Calculated properties

- monoclinic ZrO2 (P21/c), La on Zr's site next to N on O's site, charge +1, spin 1/2, on the O site with 3 Zr at a mean 2.09 Å, about C1 symmetry, nucleus: O with 3 Zr at 2.08 to 2.12 Å, 2.7 Å from the atom with the most spin: DD-PBE0 on HSE06 geometries isotropic part of the ¹⁷O hyperfine tensor -9.98 MHz, anisotropic part b of the ¹⁷O hyperfine interaction (A∥ = a_iso + 2b) -4.92 MHz, nuclear quadrupole coupling constant of ¹⁷O -1.09 MHz, integrated spin magnetization in the atom's Voronoi volume 0.028 electrons